When the band of the N-C stretch of CH2 bonded to C and N (mixed with the C-C stretch of CH3 bonded to C; the lower in wavenumber of 2 such; one mode per cell) at the reacting site after the step Si-H* + Hf(NEtMe)4 → Si-Hf(NEtMe)3* + HNEtMe on H-terminated Si0.5Ge0.5(100)-(2×1) (one H per dimer atom) (cell area 1.2 nm²) is calculated with PBEsol (remark: not checked against measurements; one random arrangement of the alloy; the product may have lower forms; rough, from few k-points), the infrared intensity (per cell, summed over both in-plane directions) is 54 km/mol.

We ran PBEsol on the band of the bend of OH bonded to Ga (mixed with the bend of OH bonded to two Zn; one mode per cell) at the reacting site before the step O-SiH2(NEt2)* + H2O → O-SiH2(OH)* + HNEt2 (earlier: SiH2(NEt2)2 binds at O-H and loses NEt2 as HNEt2) on amorphous InGaZnO4 with 6.9 OH per nm² (1.2 nm² cell) (remark: not checked against measurements; one small patch, and a learned potential made the glass) and found that its infrared intensity (per cell, field normal to the surface) is 4.0 km/mol.